Simulation summary

silylated SiO2 (α-cristobalite, (101) face) with 2.4 –OSi(CH₃)₃ and 2.4 residual OH per nm², In atom (bonded to 3 C, and to O of the surface) of intact adsorbed InMe3, adsorbate coverage of 0.61 per nm²
functional: PBEsol ΔSCF on r2SCAN+rVV10 geometries
remark: not checked against measurements; one of several forms of this termination
core-level In 3d5/2 binding-energy shift (relative to In bonded to 3 C in gaseous InMe3): -1.86 eV

bare non-crystalline InGaZnO4, surface In atom (bonded to 4 O, and to Cl of the adsorbate; 1.1 Å below the adsorbate-free surface's top heavy atom) beside intact adsorbed GaCl3, adsorbate coverage of 0.86 per nm²
functional: PBEsol ΔSCF on r2SCAN+rVV10 geometries
remark: its lab check passed, but had no case like this; one small patch, and a learned potential made the glass; partly dissociated, with a bond stretched by over 18%
core-level In 3d5/2 binding-energy shift (relative to the substrate's own line): 0.13 eV